Simulation summary

PET-OMAD-S (machine-learned potential) gives IrRbTe2 (P-3m1, No. 164) an elastic stiffness constant C44 of 22.41 GPa, a Poisson's ratio (Hill) of 0.271, a longitudinal sound speed in the polycrystalline material of 3.329 km/s, an aggregate shear-wave velocity VS of 1.866 km/s and an elastic Debye temperature θD of 201.2 K.